First-principles data

optB88-vdW//rev-vdW-DF2 predicts that the reaction Ti(C2H5)(CH3)Cl2* + H* → Ti(CH3)Cl2* + C2H6* on Al-terminated Al3Ti(110) (remark: this method puts whole depositions too far uphill) has a reaction energy with each species adsorbed separately of -0.27 eV.
rev-vdW-DF2 predicts that cyclo[C(C)CCHCHCH](ads) → CCHCHCHCC(ads) on Ir(211) (remark: not checked against measurements) has a reaction energy with each species adsorbed separately of 0.02 eV.
r²SCAN+rVV10 predicts that the reaction AsH2* + H* → AsH* + H2(g) (elimination from an adsorbed fragment; the group's H leaves with the other site's H) at two bonded surface atoms (Si-AsH2 and Si-H) on silicon (110) passivated with hydrogen except at the sites involved (1.25 nm² surface cell) (remark: not checked against measurements) has a reaction energy (to the separated products, at the best site found) of 1.36 eV.
optB88-vdW//rev-vdW-DF2 gives the reaction Ti(N(CH3)2)3(Cp)* → Ti(CH3NCH2)(N(CH3)2)2(Cp)* + H* on Si-terminated C54-TiSi2(111) (remark: this method puts whole depositions too far uphill) a reaction energy with each species adsorbed separately of 0.17 eV.
RPBE//rev-vdW-DF2 predicts that Pt(PF3)* fragmentation yielding Pt* and PF3* on PtSi(011) with Si as the terminating layer (crystal axes b < a < c) (remark: this method puts whole depositions too far uphill) has a reaction energy with each species adsorbed separately of 2.00 eV.
r²SCAN+rVV10//rev-vdW-DF2 predicts that the elementary step PH2* + * → PH* + H* on θ-CuAl2(001) with Al termination (remark: not checked against measurements) has a reaction energy with each species adsorbed separately of -0.48 eV.
ωB97M-V//r²SCAN+rVV10 gives the reaction Ru(C6H6)(chd) → Ru(C6H6)* + chd (Ru(C6H6)(chd) = (benzene)(1,3-cyclohexadiene)ruthenium) at a full inhibitor layer of bis(dimethylamino)dimethylsilane (bound by SiMe2(NMe2)2 + H* → SiC4H12N* + C2H7N; 2.1 per nm²) on amorphous SiO2 with 4.1 OH/nm² (1.45 nm² surface unit cell) (remark: not checked against measurements; includes a rearrangement of the surface; one patch of a glass that a learned potential made; the slab has a lower form) a reaction energy to the fully separated products, referenced to the separated reactants of 3.31 eV.
RPBE//r²SCAN+rVV10 gives the ligand transfer F* + BBr3 → Br* + BFBr2, which hands Br to a top Hf atom (originally bonded to 5 F and 3 O) on fluorine-terminated m-HfO2(-111) with a F surface density of 18.3 nm⁻² (surface unit cell of 1.31 nm²) (remark: not checked against measurements; a surface atom is also pulled from its site; the product has a lower form; the starting site has a lower form; the surface is metastable, as it has a lower form) an energy of the separated products relative to the separated reactants of -0.99 eV and an energy to desorb the gaseous product of -0.74 eV.